DFT results

1. Ti7C3O5 [P3m1, no. 156]: r2SCAN+rVV10 enthalpy of formation -2.21 eV/atom
2. KTaSe2 [P-6m2, no. 187]: hybrid DFT (HSE06) enthalpy of formation -1.06 eV/atom